First-principles data

LiSbO3 [Pnna]
functional: HSE06
lattice thermal conductivity (LTC) along the highest-LTC direction, HSE06-BTE, 300 K: 4.27 W/(m·K)

α-SrTa2O6, temperature: 300
functional: HSE06
lattice thermal conductivity (LTC) along the highest-LTC direction, HSE06-BTE, 300 K: 7.44 W/(m·K)
average isotopically pure lattice thermal conductivity at room temperature (BTE, HSE06): 4.88 W/(m·K)
4ph share of the total scattering rate of heat-carrying phonons at room temperature (HSE06 phonon BTE): 5.6 %
phonon mean free path at 50% cumulative lattice thermal conductivity at room temperature (BTE, HSE06): 16.4 nm
lattice contribution to the a-axis thermal conductivity at room temperature (HSE06 + BTE): 3.93 W/(m·K)
lattice thermal conductivity κ_b at room temperature from HSE06 BTE calculations: 7.44 W/(m·K)

KSrNb2O6F [Immm]
functional: HSE06
lattice thermal conductivity (LTC) along the highest-LTC direction, HSE06-BTE, 300 K: 3.93 W/(m·K)

AlGeP [R3m], temperature: 300
functional: HSE06
lattice thermal conductivity (LTC) along the highest-LTC direction, HSE06-BTE, 300 K: 54.62 W/(m·K)
average isotopically pure lattice thermal conductivity at room temperature (BTE, HSE06): 49.35 W/(m·K)
4ph share of the total scattering rate of heat-carrying phonons at room temperature (HSE06 phonon BTE): 6.5 %
phonon mean free path at 50% cumulative lattice thermal conductivity at room temperature (BTE, HSE06): 173.5 nm
lattice contribution to the a-axis thermal conductivity at room temperature (HSE06 + BTE): 54.62 W/(m·K)
lattice thermal conductivity κ_b at room temperature from HSE06 BTE calculations: 54.62 W/(m·K)

wolframite-type ScTaO4 [P2/c], temperature: 300
functional: HSE06
lattice thermal conductivity (LTC) along the highest-LTC direction, HSE06-BTE, 300 K: 12.07 W/(m·K)
average isotopically pure lattice thermal conductivity at room temperature (BTE, HSE06): 9.67 W/(m·K)
4ph share of the total scattering rate of heat-carrying phonons at room temperature (HSE06 phonon BTE): 3.3 %
phonon mean free path at 50% cumulative lattice thermal conductivity at room temperature (BTE, HSE06): 41.7 nm
lattice contribution to the a-axis thermal conductivity at room temperature (HSE06 + BTE): 9.93 W/(m·K)
lattice thermal conductivity κ_b at room temperature from HSE06 BTE calculations: 7.01 W/(m·K)

GaGe2Sb [I-42d], temperature: 300
functional: HSE06
remark: k-mesh untested
lattice thermal conductivity (LTC) along the highest-LTC direction, HSE06-BTE, 300 K: 22.83 W/(m·K)
average isotopically pure lattice thermal conductivity at room temperature (BTE, HSE06): 23.09 W/(m·K)
lattice contribution to the a-axis thermal conductivity at room temperature (HSE06 + BTE): 22.83 W/(m·K)
lattice thermal conductivity κ_b at room temperature from HSE06 BTE calculations: 22.83 W/(m·K)
c-axis κ_l at room temperature obtained by solving the BTE at the HSE06 level: 20.81 W/(m·K)

MgSnN2 [Pna21], temperature: 300, grain: 1
functional: HSE06
lattice thermal conductivity (LTC) along the highest-LTC direction, HSE06-BTE, 300 K: 48.93 W/(m·K)
average isotopically pure lattice thermal conductivity at room temperature (BTE, HSE06): 51.35 W/(m·K)
4ph share of the total scattering rate of heat-carrying phonons at room temperature (HSE06 phonon BTE): 2.5 %
phonon mean free path at 50% cumulative lattice thermal conductivity at room temperature (BTE, HSE06): 409.3 nm
lattice contribution to the a-axis thermal conductivity at room temperature (HSE06 + BTE): 46.25 W/(m·K)
lattice thermal conductivity κ_b at room temperature from HSE06 BTE calculations: 44.82 W/(m·K)

In3AsP2 [Cc]
functional: HSE06
lattice thermal conductivity (LTC) along the highest-LTC direction, HSE06-BTE, 300 K: 41.29 W/(m·K)